DFT results

tetragonal Ir2PtNi (I-4m2) / RPA@r²SCAN / enthalpy of formation: 0.00 eV per atom
cubic FeCo2Zn (Fm-3m) / r2SCAN / enthalpy of formation: -0.06 eV per atom
orthorhombic V4MnCrAl2 (Pmmm), superlattice with 2/2 periodicity / r2SCAN / enthalpy of formation: -0.10 eV per atom
trigonal YAgTe2 (P-3m1) / PBEsol / enthalpy of formation: -0.90 eV per atom
InAu2Bi (Amm2) / PET-OMAD-S (machine-learned potential) / enthalpy of formation: -0.12 eV per atom
CuAu-type copper indium selenide / PET-MAD-S 1.6 (machine-learned potential) / enthalpy of formation: -0.55 eV per atom [expt.: CuInSe2 (I-42d): formation enthalpy -200 kJ/mol]
orthorhombic CaLaCu2Si4 (Amm2) / PET-OMat-S (machine-learned potential) / enthalpy of formation: -0.49 eV per atom
MgZn3Hg2Te2Se4 (Cm) / PBEsol / enthalpy of formation: -0.48 eV per atom
tetragonal cobalt digermanide (CoGe2) (I4/mcm) / SevenNet-l3i5 (machine-learned potential) / enthalpy of formation: -0.17 eV per atom
monoclinic FePtCo2Pd8 (Pm) / r2SCAN / enthalpy of formation: -0.07 eV per atom
tetragonal ScAuCd (P4/mmm) / r2SCAN / enthalpy of formation: -0.54 eV per atom
Ta2NiRh (Pmm2), 1 + 1 superlattice / LDA (remark: doubtful: it includes the strain energy of another functional's geometry) / enthalpy of formation: -0.28 eV per atom